crystal	symmetry	theory	formation energy [eV/atom]
olivine CoMgO4Si	-	r2SCAN+U	-2.6
PRhSe	No. 29	r2SCAN meta-GGA	-0.8